Calculated properties

Crystal  Case  Functional  EA [eV]  measured
Ge1 H1 Si3  free-standing 2D crystal, Cl substitution at the outermost H sites  PBE  5.10  -
wurtzite ZnTe(10-10) surface  t_film = 11.1 Å  PBE+D4  3.34  ZnTe (cubic, F-43m): electron affinity 3.53 eV (298 K)